First-principles data

| crystal | symmetry | system | method | wave-like tunneling fraction of the lattice thermal conductivity at 300 K from the Boltzmann transport equation in r2SCAN with the mass of one element altered [%] | four-phonon contribution to the total scattering rate of heat-carrying phonons at 300 K with one element's mass modified (BTE, r2SCAN) [%] | mean free path above which phonons carry half of the heat at 300 K (Boltzmann transport equation, r²SCAN, altered mass for one element) [nm] |
|---|---|---|---|---|---|---|
| monoclinic Ca₃UO₆ (tricalcium uranate) | P2₁/c | temperature: 300, mass of: Ca, mass: 169.0 | Boltzmann equation in r2SCAN, with Ca's mass set to 169 | 36 | 26 | 1.7 |